Simulation summary

abstraction reaction CuCl(g) + GeH3(g) → Cu(g) + GeH3Cl(g)
functional: r2SCAN-D4//ωB97X-D3(BJ)
remark: the same calculation in ωB97M-V missed its lab check on activation energies; the saddle lies below the separated products
enthalpy of the doublet transition state relative to the separated reactants at 298 K: -65.5 kJ/mol

vapor-phase conversion of SiH(CH3)3 and SiH3N(CH3)2 into SiH(CH3)2(N(CH3)2) and SiH3CH3 via exchange of ligands
functional: PBE0-D3(BJ)//ωB97X-D3(BJ)
remark: not checked against measurements
298 K activation enthalpy for the singlet channel measured from the separated-reactant asymptote: 181.2 kJ/mol

reaction of Zr(N(CH3)2)4 with Si2H6 in the gas phase to give ZrH(N(CH3)2)3 and CH3N(CH3)SiH2SiH3
functional: r2SCAN-D4//ωB97X-D3(BJ)
remark: not checked against measurements; the saddle lies below the separated products
298 K activation enthalpy for the singlet channel measured from the separated-reactant asymptote: 16.0 kJ/mol

oxidative addition (OA) reaction between gaseous Ru(dmbd)(CO)2 and HF that produces gaseous RuH(dmbd)F(CO)2, dmbd: 2,3-dimethylbutadiene
functional: PW6B95-D3(BJ)//ωB97X-D3(BJ)
remark: the same calculation in ωB97M-V missed its lab check on activation energies; part of the path wasn't followed, so the barrier may be higher
298 K activation enthalpy for the singlet channel measured from the separated-reactant asymptote: 81.3 kJ/mol